Calculated properties

We ran DFT-r2SCAN on β-strontium orthosilicate and found that its shear modulus G is 50 GPa and its elastic modulus is 127 GPa. We ran r²SCAN+rVV10 on BaZn2Si2O7 (space group Cmcm) and found that its shear modulus G is 27 GPa and its elastic modulus is 74 GPa. When Cu on Sc's site in scheelite-type ScVO4 (space group I41/a) is calculated with r²SCAN, against HSE06's band edges, the donor ionization energy ΔED from the conduction band edge is 2.97 eV, the acceptor ionization energy is 1.39 eV and the energy separation between the deepest defect level and the nearest band edge is 1.47 eV. When Gd2GeO5 (space group P2_1/c) is calculated with DFT-r2SCAN (remark: the magnetic order is undecided), the max. atomic moment is 6.86 μB, the Js is 0.00 T and the FM stabilisation energy against the most favourable competing order is -2 meV per magnetic atom. When orthoferrite SmFeO3 (space group Pnma) is calculated with r²SCAN+U, the shear modulus G is 88 GPa and the elastic modulus is 228 GPa. We ran DFT-r2SCAN on the hafnium nickel arsenide Hf3Ni4As4 (space group Immm) and found that its net magnetic moment μ is 0.00 Bohr magnetons per atom. We ran DFT-r2SCAN on V_{Y}⁰ in yttrium manganese oxide Y2Mn2O7 (space group Fd-3m) and found that its change in total supercell magnetisation on introducing a vacancy is -3 μB. We ran r²SCAN, without spin-orbit coupling, at 300 K on Dy2TeS2 (space group Immm) and found that its electron DOS mass is 0.59 mₑ and its valence-band DOS effective mass is 0.80 mₑ.